Simulation summary

KAsF₆ (potassium hexafluoroarsenate) [No. 148] (uniaxially strained by -3% along [0001]) was studied in DFT (r2SCAN), where its mean transverse strain ε_trans equals 0.493 %.
Ta₂Sn₂S₇Se [No. 156] (uniaxially strained by +1.5% along [112̄0]) was studied in r²SCAN+D3(BJ), where its mean transverse strain ε_trans equals -0.358 %.
1T-TaSe2 [P-3m1] (+2% uniaxial strain along [1-100]) was studied in r²SCAN+D3(BJ), where its mean transverse strain ε_trans equals -0.396 %.
Within r²SCAN+D3(BJ), ordered GaSe₀.₅S₀.₅ [No. 156] (uniaxially strained by +0.5% along [11̄00]) is found to have a mean transverse strain ε_trans of -0.117 %.
PdPtNi₂GeSi [No. 99] (uniaxially strained by -0.8% along [110]) was studied in DFT (r2SCAN), where its mean transverse strain ε_trans equals 0.232 %.
Within hybrid DFT (HSE06), MgHgSn₂P₄ [No. 82] (uniaxially strained by +0.8% along [001]) is found to have a mean transverse strain ε_trans of -0.283 %.
Within DFT (r2SCAN), 15R-zinc sulphide [No. 160] (uniaxially strained by -4.5% along [11̄00]) is found to have a mean transverse strain ε_trans of 1.350 %.
Within DFT (r2SCAN), B8 barium oxide (uniaxially strained by -1.2% along [11̄00]) is found to have a mean transverse strain ε_trans of 0.392 %.
Sn₂Ge₃S₂Se₃ [No. 160] (uniaxially strained by -1.5% along [0001]) was studied in DFT (r2SCAN), where its mean transverse strain ε_trans equals 0.345 %.
AgCuMgSnTe₄ [No. 82] (uniaxially strained by +1% along [001]) was studied in DFT (r2SCAN), where its mean transverse strain ε_trans equals -0.383 %.
TeSeO₆ [No. 148] (uniaxially strained by +1.2% along [0001]) was studied in DFT (r2SCAN), where its mean transverse strain ε_trans equals -0.453 %.
Hf₂WAl₃ [No. 166] (uniaxially strained by +1.5% along [0001]) was studied in DFT (r2SCAN), where its mean transverse strain ε_trans equals -0.374 %.
Within hybrid DFT (HSE06), Li2Nb2Se3S [P3m1] (-1.5% uniaxial strain along [11-20]) is found to have a mean transverse strain ε_trans of 0.333 %.
Within r²SCAN+D3(BJ), SeS₂ (selenium disulfide) [No. 5] (uniaxially strained by +1.5% along [010]) is found to have a mean transverse strain ε_trans of -0.519 %.
CaSiTeO₆ [No. 188] (uniaxially strained by +1.5% along [0001]) was studied in DFT (r2SCAN), where its mean transverse strain ε_trans equals -0.163 %.
Within DFT (r2SCAN), LiIBr₂ [No. 194] (uniaxially strained by +2% along [11̄00]) is found to have a mean transverse strain ε_trans of -0.387 %.
Within DFT (PBEsol), ZrNbSe₄ [No. 119] (uniaxially strained by -1% along [001]) is found to have a mean transverse strain ε_trans of 0.055 %.
W₃Se₂Te₄ [No. 187] (uniaxially strained by -1.6% along [0001]) was studied in r²SCAN+rVV10, where its mean transverse strain ε_trans equals 0.093 %.
Co2PdPt5 [I4/mmm] (-1.2% uniaxial strain along [001]) was studied in DFT (r2SCAN), where its mean transverse strain ε_trans equals 0.440 %.
Within DFT (r2SCAN), YSc2InN [P4/mmm] (-0.75% uniaxial strain along [110]) is found to have a mean transverse strain ε_trans of 0.114 %.
InGa₆P₅As₂ [No. 160] (uniaxially strained by -2.25% along [112̄0]) was studied in hybrid DFT (HSE06), where its mean transverse strain ε_trans equals 0.495 %.
wurtzite cadmium sulphide [No. 186] (uniaxially strained by -2.25% along [11̄00]) was studied in hybrid DFT (HSE06), where its mean transverse strain ε_trans equals 0.791 %.
Sc3Te2Se [P-3m1] (-4.5% uniaxial strain along [0001]) was studied in DFT (r2SCAN), where its mean transverse strain ε_trans equals 1.654 %.
Within DFT (r2SCAN), MgNaAgSnS₄ [No. 82] (uniaxially strained by +1.6% along [001]) is found to have a mean transverse strain ε_trans of -0.657 %.
Within hybrid DFT (HSE06), SnSe2 [I-42d] (-4.5% uniaxial strain along [110]) is found to have a mean transverse strain ε_trans of 0.954 %.
Within DFT (r2SCAN), GeSi₅ [No. 119] (uniaxially strained by -3% along [110]) is found to have a mean transverse strain ε_trans of 0.849 %.
Bi2Te3-type In2Te3 [R-3m] (+2.4% uniaxial strain along [0001]) was studied in r²SCAN+D3(BJ), where its mean transverse strain ε_trans equals -0.375 %.
Within DFT (r2SCAN), ordered Ge₀.₅Si₀.₅O₂ [No. 109] (uniaxially strained by -2% along [110]) is found to have a mean transverse strain ε_trans of 0.602 %.
Within DFT (r2SCAN), Sr₂PtAl [No. 160] (uniaxially strained by -2% along [112̄0]) is found to have a mean transverse strain ε_trans of 0.896 %.
Within DFT (r2SCAN), D019 WCo3 [P63/mmc] (-2% uniaxial strain along [0001]) is found to have a mean transverse strain ε_trans of 0.366 %.
MgCd₃Hg₂Te₆ [No. 156] (uniaxially strained by +3.6% along [11̄00]) was studied in DFT (r2SCAN), where its mean transverse strain ε_trans equals -1.188 %.
Ba₃In₂O₆ [No. 139] (uniaxially strained by +1% along [110]) was studied in DFT (r2SCAN), where its mean transverse strain ε_trans equals -0.250 %.